Simulation summary

DFT-r2SCAN gives Ca6RhAg2 [P-62m] a V/N of 28 Å3/atom. DFT-r2SCAN predicts that Hf4C2BiSe [P-6m2, #187] has a reflectance at a wavelength of 450 nm of 44 %, a reflectance at a wavelength of 550 nm of 53 %, a reflectance at a wavelength of 633 nm of 53 % and a reflectance at a wavelength of 650 nm of 54 %. DFT-r2SCAN gives the sodium chromium zirconium selenide Na2CrZr2Se6 [C2/m, #12] an E above hull of 16 meV atom⁻¹, a cohesive energy of the solid of 4.32 eV per atom and a density of 4.65 g/cm^3. DFT-r2SCAN gives intermetallic Zr4RhGa [I422, #97] a bulk modulus K of 126 GPa. r2SCAN+rVV10 predicts that intermetallic LaCoSn2Bi [P4/mmm, #123] has a free-carrier plasma energy without interband screening of 3.92 eV, a lowest plasmon energy of 13.73 eV, a −Re(ε)/Im(ε) at a wavelength of 633 nm of 0.10, a solar absorptivity of the opaque material of 41 %, a light transmittance τv of a 10 nm layer of 19 % and a width of the photon-energy range with hyperbolic dispersion of 0.00 eV. DFT-r2SCAN predicts that intermetallic TaCoRh [P6_3/mmc, #194] has a Ta 5d contribution to N(EF) in states per eV per Ta atom of 0.29, a Co 3d contribution to N(EF) in states per eV per Co atom of 0.49 and a Rh 4d contribution to N(EF) in states per eV per Rh atom of 0.54. DFT-r2SCAN predicts that the niobium iron boride Nb2Fe6B [I4/mmm, #139] has a DOS at the Fermi level of 0.74 per eV per atom. DFT-r2SCAN gives intermetallic BaPt3Au2 [P6/mmm, #191] a heat of formation of -0.6 eV per atom. DFT-r2SCAN gives the titanium indium boride Ti3InB [Pm-3m, #221] a net magnetization of 0.0 μ_B/atom. DFT-HSE06 predicts that SrCa3Br8 [R-3m] has a theoretical direct gap Eg^dir of 5.67 eV and a theoretical SOC-corrected band gap of 5.59 eV. DFT-r2SCAN predicts that Ni2Cu2AuZn2 [C2/m] has a modulus of the copper nuclear quadrupole coupling e²Qq/h of 9.16 MHz, a position of the highest-frequency peak in the copper NQR spectrum of 4.80 MHz, an EFG tensor eigenvalue Vzz for Zn of 1.78 ×10²¹ V/m², a Zn quadrupolar asymmetry parameter ηQ of 0.21, a modulus of the zinc nuclear quadrupole coupling e²Qq/h of 5.25 MHz and a position of the highest-frequency peak in the zinc NQR spectrum of 1.56 MHz. r2SCAN+U predicts that rutile VO2 [P4_2/mnm, #136] has a modulus of the oxygen nuclear quadrupole coupling e²Qq/h of 1.59 MHz and a position of the highest-frequency peak in the oxygen NQR spectrum of 0.470 MHz. DFT-r2SCAN predicts that intermetallic Ba2Mg2Zn [C2/c, #15] has a Ba 5d contribution to N(EF) in states per eV per Ba atom of 1.12 and a Zn 3d contribution to N(EF) in states per eV per Zn atom of 0.004. r2SCAN+rVV10 predicts that beta-CsBiS2 has an elastic shear modulus of 10.5 GPa, an elastic modulus (E) of 27.1 GPa, a transverse contraction ratio of 0.29, a density of 5.07 g/cm^3, a hydrostatic bulk modulus of 20.7 GPa and a universal anisotropy index A^U of 0.84. DFT-r2SCAN gives the barium indium oxide Ba8In6O17 [C2/m, #12] an elastic stiffness constant C44 of 40.5 GPa, an elastic stiffness constant C55 of 46.2 GPa, an elastic stiffness constant C66 of 37.3 GPa, an elastic stiffness constant C15 of -14.9 GPa, an elastic stiffness constant C25 of -9.8 GPa and an elastic stiffness constant C35 of -14.1 GPa. DFT-r2SCAN predicts that the yttrium tin germanide Y8SnGe5 [I-4, #82] has a V/N of 25 Å3/atom.